First-principles data

Crystal	Symmetry	System	Theory	Remark	Result
WP4	C2/c	-	DFT-HSE06	-	electronic DOS in a window of about ±0.2 eV centered on the Fermi energy 0.041 states/eV per atom
sillimanite (Al2SiO5)	-	Fe_Si, sublattice concentration 1/4	DFT-PBEsol	-	net spin magnetic moment per cell 4 Bohr magnetons; largest on-site spin moment 2.766 Bohr magnetons
MoNiSi(100) surface	Pnma	film 6.0 angstroms in thickness	DFT-PBEsol	doubtful: this method may have relaxed the cell to another structure than the given one	electronic DOS in a window of about ±0.2 eV centered on the Fermi energy 0.822 states/eV per atom
Lu2MoO6	I-42m	-	DFT-r2SCAN	doubtful	hole effective mass m_h* harmonically averaged over directions 2.097 m₀
Ra2AuO3	Immm	-	PET-MAD-S 1.6 (machine-learned potential)	without LO-TO splitting	highest phonon wavenumber at q = 0 (without LO–TO splitting) 451 cm-1
LaHf2Ir2(100) surface	I4/mmm	film 4.5 angstroms in thickness	DFT-HSE06	-	work function 3.49 eV
ilmenite-type ZnSiO3	R-3	W substituting for Si, 1 in 8	DFT-HSE06	doubtful: it includes the strain energy of another functional's geometry	energy of substitution 4.79 eV
ZrSSe	P2/m	-	HSE06+D3	-	lattice parameter a 6.186 Å; unit cell dimension b 3.718 Å; c 6.428 Å; density 4.545 g/cc; average nearest-neighbor distance 2.598 Å; conventional unit-cell parameter β 91.22 deg